When a defect pair of a vacant Zr site and an interstitial C atom in zirconium trialuminide (Al₃Zr) in Pm-3m, No. 221 is calculated with DFT (PBEsol) (remark: not checked against measurements), the formation energy relative to the most stable C site in the extreme Al-rich limit, where a native defect has zero formation energy is 0.08 eV, the formation energy relative to the most stable C site in the extreme Zr-rich limit, where a native defect has zero formation energy is 1.43 eV and the defect formation energy relative to the lowest-energy C site, with chemical potentials halfway between their extremes is 0.76 eV. We ran HSE06 ΔSCF on r2SCAN+rVV10 geometries on a C atom (in C2H5Zn; bonded to 3 H and C) of the adsorbed product of the step ZnEt2 → ZnEt* + Et* on bare InP(110) (coverage 0.68 per nm²) (remark: its lab check passed, but had no case like this; the product may have lower forms) and found that its C 1s binding energy (referenced to the vacuum level of the adsorbate-free surface, calibrated to one measured line) is 289.62 eV. We ran r2SCAN+rVV10 on rescaled rev-vdW-DF2 geometries on a layer of atomic N on the stepped Mo(321) surface (10.8 N atoms/nm²) (remark: the same calculation in rev-vdW-DF2 missed its lab check on pure metals) and found that its mean adsorption energy per N atom, N taken from gaseous NH₃ minus 3/2 H₂, negative if exothermic is -0.67 eV. We ran DFT (r2SCAN) on a Ga atom (bonded to 4 O; 2.95 Å from the defect) at an O vacancy with one H 2.6 Å away (charge -1; as H on metal; the missing O was bonded to 3 In; the metals nearest to the vacant site are In at 1.6 Å, In at 2.2 Å, In at 2.5 Å, In at 2.8 Å and Ga at 3.0 Å) in a-In-Ga-O (cation ratio In:Ga = 3:1) (remark: such values missed their lab check; a learned potential made the glass; it may ionize in a larger cell; metals trap two of the electrons, and in HSE06 such forms are almost never as stable as charge +1; the sign means little, as η is near 1) and found that its ⁷¹Ga C_Q is 9.0 MHz and its asymmetry η_Q of the quadrupole coupling tensor is 0.90. When the gas-phase dissociation Ni(allyl)(hfac) → Ni(allyl) + hfac (hfac: hexafluoroacetylacetonato) is calculated with B2GP-PLYP-D3(BJ)//ωB97X-D3(BJ) (remark: not checked against measurements), the bond dissociation energy D_0 is 5.11 eV. We ran r2SCAN molecular dynamics on the recoil ejection of S from the surface of monolayer of MoS2, then modified (S replaced by 2 O: 2.9 per nm²) (kick along the outward normal to the S atom, which has 4 S-Mo bonds to the surface and lies 2.17 Å below the highest atom, 1.40 nm² cell at 0 K, one trajectory after a recoil of 7.75 eV) and found that its upward displacement of the S atom at 8.1 fs is 0.54 angstrom, its upward displacement of the S atom at 17.57 fs is 1.06 angstrom, its upward displacement of the S atom at 27.66 fs is 1.50 angstrom, its upward displacement of the S atom at 43.21 fs is 2.03 angstrom, its upward displacement of the S atom at 61.12 fs is 2.53 angstrom and its upward displacement of the S atom at 82.12 fs is 3.03 angstrom. When the reaction Si2H6* + Cl* → SiH3SiH2* + HCl* on Si-terminated MnP-type RhSi(011) (axes b < a < c) precovered with 8.8 Cl per nm² (1.58 nm² cell) is calculated with r2SCAN+rVV10//rev-vdW-DF2 (remark: the same calculation in rev-vdW-DF2 missed its lab check on clean surfaces' barriers; an adsorbed state may be short-lived; a lower minimum lies just before the saddle; DFT didn't follow the whole path), the activation energy E_a (reference: reactants adsorbed separately) is 0.66 eV. We ran rev-vdW-DF2 on dissociation of adsorbed N₂H₄ into 2 adsorbed NH₂ on Ru(0001) at a F precoverage of 11.8 nm⁻² (1.02 nm² cell) and found that its breaking N–N bond length in the transition state is 3.14 angstrom, its modulus of the imaginary harmonic frequency of the transition structure on a rigid slab is 102 cm-1, its net charge on the adsorbate at the saddle point (Bader partitioning) is 0.02 e and its ZPE correction to the forward barrier is -0.19 eV. We ran r2SCAN+rVV10//rev-vdW-DF2 on the reaction Co(CH2CHCH2)(CO)3(g) + 3 O3(g) → Co(s) + 6 CO2(g) + 5/2 H2(g) (remark: this method missed its lab check, putting depositions too far uphill) and found that its ΔE_el for the reaction is -24.25 eV, its Gibbs reaction energy at 200 °C, all gases at 1 bar each is -26.95 eV, its Gibbs reaction energy at 300 °C, all gases at 1 bar each is -27.45 eV and its Gibbs reaction energy at 400 °C, all gases at 1 bar each is -27.96 eV. We ran optB86b-vdW on r2SCAN geometries on interstitial Pt diffusion in CNTi₂ in I4₁/amd, No. 141 (an ordered alloy) (remark: not checked against measurements) and found that its diffusion barrier along [100] is 1.45 eV, its 3D migration barrier is 1.63 eV, its formation energy of the highest transition state for Pt migration, referenced to bulk Pt is 10.47 eV, its energy cost of the true interstitial over the most stable form, where it replaces a host atom on its site is 1.08 eV and its diffusion barrier between interstitial sites, excluding paths that rest on a host atom's site is 0.38 eV. When diffusion of the pair of substitutional Mn and a vacancy on Ni sites along the Σ3 (111)[1-10] symmetric tilt grain boundary in CsCl-type NiAl is calculated with DFT (r2SCAN) (remark: not checked against measurements), the segregation energy referenced to the identical defect in bulk NiAl (negative values favor segregation) is -0.56 eV. When one additional C atom incorporated in an amorphous Ta₄N₅ matrix (in one cell, at the highest saddle of the easiest endless path, with nearby atoms N 1.44, Ta 2.03, Ta 2.16, Ta 2.26, Ta 2.44 Å away, without zero-point energy) is calculated with DFT (r2SCAN) (remark: not checked against measurements; a cell of the glass isn't fully settled; the settled glass's own saddles weren't calculated, which makes the barrier unsure; a most stable site has a host atom moved to another place, and a lower one may have been missed; an unconverged hop may be higher; for H in metallic glasses such barriers are mostly above the measured ones; a learned potential made the glass), the E_a for diffusion is 3.71 eV.